CaPbTeO6 [P312] (same cell size and shape as SrPbTeO6) was studied in TASK, where its directional harmonic mean hole mass ⟨1/m_h*⟩⁻¹ equals 4.984 m0.
Within SevenNet-l3i5 (machine-learned potential), CoSn2 [I4/mcm] ((100) plane strained biaxially by -0.8%) is found to have a total energy per atom referenced to zero strain of 0.901 meV atom⁻¹ and a ⟨σ_∥⟩ (tension positive) of -0.994 GPa.
CdAlSbTe [R3m] was studied in SevenNet-l3i5 (machine-learned potential), where its volume per atom equals 33.0 Å^3/atom.
Within DFT-LDA, La3Rh2CdGa2 [Amm2] is found to have a lowest zone-center optical phonon frequency (negative if imaginary) of 36.17 cm-1.
gamma-GaSe [R3m] (+1.5% uniaxial strain along [11-20], other dimensions held) was studied in rev-vdW-DF2, where its directional harmonic mean hole mass ⟨1/m_h*⟩⁻¹ equals 0.166 m0, its total energy per atom referenced to zero strain equals 1.360 meV atom⁻¹ and its longitudinal stress in uniaxial tension (+) or compression (−) equals 1.296 GPa. When GaSe (phase not stated) is measured, the hole mass is 0.5 m_e (density-of-states, approximate value, p-type, Hall constant).
Within DFT (r2SCAN), CsCrAs2S7 [C2] (same cell size and shape as CsCrP2S7) is found to have a maximum spin magnetic moment on a single atom of 2.809 Bohr magnetons.
Within mTASK, N2O [Pnma] (+3.38% shear deformation between [001] and [100]) (remark: doubtful) is found to have a directional harmonic mean hole mass ⟨1/m_h*⟩⁻¹ of 4.170 m0.
Co3Sn4 [C2/m] (spins ferromagnetic) was studied in DFT (PBEsol), where its magnetic moment equals 0.14 Bohr magnetons per atom.
In7Te [Fm-3m] (-1.6% [111] uniaxial strain) was studied in DFT (r2SCAN) (remark: doubtful: the k-mesh, or the interpolation on it, may be too coarse), where its density of states within about 0.2 eV of the Fermi energy equals 0.353 states/eV per atom, its total energy per atom referenced to zero strain equals 1.179 meV atom⁻¹ and its longitudinal stress in uniaxial tension (+) or compression (−) equals -0.862 GPa.
Within DFT (PBEsol), NpNi2Ge2 [P4/mmm] (+0.5% [001] uniaxial strain) (remark: doubtful) is found to have a c-axis length of 9.857 angstrom, a density ρ of 10.73 g/cm3 and a shortest Ni–X distance (X in the first shell) of 2.330 angstrom.
Within DFT (r2SCAN), LuZr4TiGe4 [P4/m] is found to have a volume per atom of 19.4 Å^3/atom.
Within DFT (r2SCAN), MnFe5CoGe [Cm] (remark: doubtful) is found to have a volume per atom of 11.9 Å^3/atom.
HfZr2S6 [C2/m] was studied in rev-vdW-DF2, where its directional harmonic mean hole mass ⟨1/m_h*⟩⁻¹ equals 0.705 m0.
Within PET-OMat-S (machine-learned potential), CuRuAl2 [P4/mmm] is found to have a volume per atom of 13.4 Å^3/atom.
Ti3Ta5 [P4/mmm] was studied in DFT (r2SCAN), where its reflectance at 589 nm equals 43.34 %, its index of refraction at 589 nm equals 1.901, its index of refraction at 193 nm equals 1.074 and its Im(ñ) at 193 nm equals 2.712.
Ag12Ga3Au [Fmm2] was studied in DFT (r2SCAN) (remark: doubtful: the average over energy may be far from the value at the Fermi level itself, and can even change the other way), where its density of states within about 0.4 eV of the Fermi energy equals 0.280 states/eV per atom.